Compound, Symmetry, Case, experimental value, Method, Remark, Result
MoN2Ta (11-20) surface, "P-3m1, #164", slab thickness = 8.6 Å, -, r2SCAN, -, surface formation energy 2.53 J/m^2
C2Hf4N5Ti3, "R3m, #160", "point defect Bi_Hf (site 2 of 4), with 25% bismuth", -, mBEEF, -, "near-Fermi-level density of states (DOS, window half-width ≈ 0.4 eV) 0.243 states/eV per atom"
AgLa2P4Pd3, "P-4m2, #115", -, -, r2SCAN, -, lattice parameter a 4.366 Å; unit cell dimension c 9.692 Å
Cd6MgTe7, "Imm2, #44", "point defect Li_i[0], 28 atoms per supercell", -, r2SCAN, -, maximum atomic displacement in the host lattice 0.127 Å
Cu3Ni6SbSn2, "P-3m1, #164", "point defect Li_Ni (next to 4 Cu, 1 Sb and 3 Sn), on 1 of 24 sublattice sites", -, SevenNet-l3i5 (machine-learned potential), -, substitution energy -0.48 eV
V2CuNi5, Cmmm, -, -, LDA, doubtful: it includes the strain energy of another functional's geometry, excess enthalpy over a mechanical mixture of I4/mmm VNi3 and I4/mmm VCu3 -0.680 meV/atom
MgZn5S5Se, P3m1, "Bi substituting for Se, 1 in 4", -, LDA, doubtful: it includes the strain energy of another functional's geometry, substitution energy 2.98 eV
Ba2Cu3AgO4, C2/m, -, -, HSE03, -, calculated electronic band gap 2.71 eV
AgPtY2 (110) surface, "P4/mmm, #123", slab thickness = 9.9 Å, -, PBEsol, -, vacuum work function 3.24 eV
GeSb4Zn3, "I-42m, #121", "point defect Va_Zn[0] (site 1 of 2), 32-atom host supercell, chemical potentials taken from the elemental phases", -, PET-OMAD-S (machine-learned potential), -, defect formation energy 1.15 eV
Sn2Sr3Zn2 (010) surface, "Immm, #71", slab thickness = 12.0 Å, -, PBEsol, doubtful, "near-Fermi-level density of states (DOS, window half-width ≈ 0.2 eV) 0.724 states/eV per atom"
ZnTe, P6422, "(11-20) surface, 7.1 Å film", "ZnTe (F-43m): surface energy 0.56 J/m² ((110) face, fracture energy, fracture experiments)", HSE06, -, surface formation energy 0.31 J/m^2
CoPd2Pt2, "I4/mmm, #139", -, -, HSE06, -, "near-Fermi-level density of states (DOS, window half-width ≈ 0.2 eV) 0.481 states/eV per atom; near-EF spin polarization -37.51 %; largest local spin magnetic moment μ_spin 2.394 μ_B"
ordered Ba0.2Sr0.8O, "C2/m, #12", -, -, r²SCAN+D4, -, formation enthalpy -2.96 eV/atom
CdBeHg2Te4, I-42m, -, -, WC, -, average electron effective mass 0.04 m_e
CsPdRbSe2, "Imm2, #44", -, -, PBEsol, -, lowest ω_opt(Γ) (< 0 if imaginary) 46.57 cm-1
Ga4Nb2Ti, "I4/mmm, #139", "point defect Va_Ti[0], 28 atoms per supercell", -, HISS, -, "near-Fermi-level density of states (DOS, window half-width ≈ 0.4 eV) 0.321 states/eV per atom"
Pd5Ti3, "P4/mmm, #123", "point defect Nb_Pd (next to 9 Pd and 5 Ti), on 1 of 20 sublattice sites", -, HSE06, -, substitution energy 2.47 eV
SSb2SeTe, -, "point defect Sn_Sb (site 4 of 6) in a sheet, on 1 of 18 sublattice sites", -, r²SCAN+SOC, doubtful: it includes the strain energy of another functional's geometry, substitution energy -0.34 eV
Ga4Al3N7, R3m, "C substituting for N (site 7 of 7), 4.76% C", -, vdW-DF-cx, doubtful, total spin moment per cell 0.057 μ_B; largest local spin magnetic moment μ_spin 0.022 μ_B
Co3RhCu4Al8, Imm2, -, -, PET-OMat-S (machine-learned potential), -, bulk modulus 144 GPa
BiSc2Te, "C2/m, #12", -, -, PBEsol, -, bulk modulus 67 GPa
Au3BiGa4Sr2, "P-4m2, #115", "point defect Va_Au[0] (8-fold site), 30-atom host supercell, chemical potentials taken from the elemental phases", -, HSE06, doubtful: it includes the strain energy of another functional's geometry, defect formation energy 0.58 eV
AgSn, "P6_3/mmc, #194", -, -, PBEsol, -, "near-Fermi-level density of states (DOS, window half-width ≈ 0.4 eV) 0.356 states/eV per atom"